DFT results

With DFT (r2SCAN), we obtain for the 193Ir Mössbauer spectrum of MgNb3Ir4 [P4/mmm] a ⟨δ⟩ relative to Ir metal of 0.98 mm/s. With DFT (r2SCAN), we obtain for the 193Ir Mössbauer effect in Ti4MoIr5 [P4/mmm] a ⟨δ⟩ relative to Ir metal of 1.26 mm/s. Calculations on the 193Ir Mössbauer effect in BaIr2GaGe [P4/nmm] with DFT (r2SCAN) yield a ⟨δ⟩ relative to Ir metal of 0.21 mm/s. Calculations on the 193Ir Mössbauer effect in SrIr3Ga4 [P4/mmm] with DFT (r2SCAN) yield a ⟨δ⟩ relative to Ir metal of 1.27 mm/s. Calculations on the 193Ir Mössbauer effect in V2Ir9Pt [P4/mmm] with DFT (r2SCAN) yield a ⟨δ⟩ relative to Ir metal of 0.43 mm/s. With DFT (r2SCAN), we obtain for the 193Ir Mössbauer effect in Ru2Ir3 [P2_1/m] a ⟨δ⟩ relative to Ir metal of 0.39 mm/s. With DFT (r2SCAN), we obtain for the 193Ir Mössbauer spectrum of Fe4RhIr3 [Pmmm] a ⟨δ⟩ relative to Ir metal of 0.17 mm/s. Calculations on the 193Ir Mössbauer effect in Ti5TaIr6 [Immm] with DFT (r2SCAN) yield a ⟨δ⟩ relative to Ir metal of 1.20 mm/s. Calculations on the 193Ir Mössbauer effect in Sc4Ir7Ga6 [Im-3m] with DFT (r2SCAN) yield a ⟨δ⟩ relative to Ir metal of 0.17 mm/s. Calculations on the 193Ir Mössbauer spectrum of Sr2Ir4Sn3Sb [P-4m2] with DFT (r2SCAN) yield a ⟨δ⟩ relative to Ir metal of -0.26 mm/s. With DFT (r2SCAN), we obtain for the 193Ir Mössbauer effect in Mn2Ir5GeB2 [P4/mbm] a ⟨δ⟩ relative to Ir metal of -0.64 mm/s. With DFT (r2SCAN), we obtain for the 193Ir Mössbauer spectrum of La2ZrIr4Ga3 [P-4m2] a ⟨δ⟩ relative to Ir metal of 0.84 mm/s. Calculations on the 193Ir Mössbauer effect in Ba2Ir3PtSn4 [P-4m2] with DFT (r2SCAN) yield a ⟨δ⟩ relative to Ir metal of 0.04 mm/s. With DFT (r2SCAN), we obtain for the 193Ir Mössbauer spectrum of FeRuIr4 [Cmc21] a ⟨δ⟩ relative to Ir metal of 0.34 mm/s. Calculations on the 193Ir Mössbauer spectrum of Ir [R-3m] with DFT (r2SCAN) yield a ⟨δ⟩ relative to Ir metal of -0.03 mm/s. Calculations on the 193Ir Mössbauer effect in Ir5PdAl6 [Cmmm] with DFT (r2SCAN) yield a ⟨δ⟩ relative to Ir metal of -0.42 mm/s. Calculations on the 193Ir Mössbauer spectrum of La2MgIr3P4 [P-4m2] with DFT (r2SCAN) yield a ⟨δ⟩ relative to Ir metal of 0.03 mm/s. With DFT (r2SCAN), we obtain for the 193Ir Mössbauer effect in RhIr2O6 [P321] a ⟨δ⟩ relative to Ir metal of -0.98 mm/s. With DFT (r2SCAN), we obtain for the 193Ir Mössbauer effect in Sr3IrO6 [P1] a ⟨δ⟩ relative to Ir metal of 0.99 mm/s. Calculations on the 193Ir Mössbauer effect in Sc5Ir6Al [Immm] with DFT (r2SCAN) yield a ⟨δ⟩ relative to Ir metal of 0.71 mm/s. Calculations on the 193Ir Mössbauer effect in MgTi2CoIr2Ga2 [P-4m2] with DFT (r2SCAN) yield a ⟨δ⟩ relative to Ir metal of 0.79 mm/s. Calculations on the 193Ir Mössbauer effect in CoIr5Al6 [Cmmm] with DFT (r2SCAN) yield a ⟨δ⟩ relative to Ir metal of -0.26 mm/s. Calculations on the 193Ir Mössbauer effect in Ir2GeSb [Pmc2_1] with DFT (r2SCAN) yield a ⟨δ⟩ relative to Ir metal of -1.03 mm/s. With DFT (r2SCAN), we obtain for the 193Ir Mössbauer spectrum of Ca2LaIr9 [R-3m] a ⟨δ⟩ relative to Ir metal of 1.02 mm/s.